Formula & Space group & System & Method & Remark & Result \\
\hline
TiSeTe & - & sheet & rSCAN & doubtful & work function Φ 5.17 eV \\
TaRu3 & Pm-3m & - & rSCAN & - & DOS within ~0.2 eV of EF 1.060 states/eV per atom; Fermi velocity averaged over the Fermi surface 5.076 10⁵ m/s \\
cubic CsCdBr3 & - & same cell size and shape as CsGeBr3 & SCAN & - & electron effective mass 0.19 m0 \\
Si3C2Ge & Cm & pressure: 3 GPa & PBEsol & - & DOS within ~0.4 eV of EF 0.181 states/eV per atom \\